Computed values

Within r2SCAN meta-GGA, the (01-11) surface of EuGe2-type calcium disilicide is found to have a work function Φ of 3.96 eV.
Within r2SCAN+rVV10, the (201) surface of SnAg2Ba2 (No. 15) is found to have a work function Φ of 2.47 eV.
Within r2SCAN meta-GGA, the (10-11) surface of HfFeGe (P-62m) is found to have a work function Φ of 3.58 eV.
Within r2SCAN+rVV10, the (10-10) surface of AlTa3C2 MAX phase is found to have a work function Φ of 3.94 eV.